Calculated properties

Q: What does rev-vdW-DF2 give for CF2O* → CF2* + O* on W(110) (remark: not checked against measurements)?
A: The reaction energy with each species adsorbed separately is -1.19 eV.